Computed values

With r2SCAN+rVV10, we obtain for cotunnite-type SrCl2 an EST (hole) of 0.95 eV, a depth of the hole polaron level of 2.74 eV and a self-trapped hole (STH) migration energy of 0.32 eV.

With DFT (r2SCAN), we obtain for CsInO2 [I-42d, tetragonal] an EST (hole) of 0.43 eV and a depth of the hole polaron level of 1.43 eV.

Calculations on LiCuMgCl4 [Imma, orthorhombic] with r2SCAN+rVV10 yield an EST (hole) of 0.31 eV and a depth of the hole polaron level of 0.78 eV.

With DFT (r2SCAN), we obtain for Cs3BiV2O8 [P-3m1, trigonal] an EST (hole) of 0.95 eV and a depth of the hole polaron level of 1.91 eV.

Calculations on CsBi2F7 [Pmmn, orthorhombic] with DFT (r2SCAN) yield an EST (hole) of 0.71 eV, a depth of the hole polaron level of 2.10 eV and a self-trapped hole (STH) migration energy of 0.24 eV.

Calculations on YAlO3 [Pnma] with r2SCAN+rVV10 yield an EST (hole) of 0.49 eV and a depth of the hole polaron level of 1.72 eV.

Calculations on Bi2Si3O9 [P63/m, hexagonal] with DFT (r2SCAN) yield an EST (hole) of 0.31 eV and a depth of the hole polaron level of 1.59 eV.

Calculations on Ba2P2O7 [C2/c, monoclinic] with DFT (r2SCAN) yield an EST (hole) of 1.01 eV and a depth of the hole polaron level of 2.38 eV.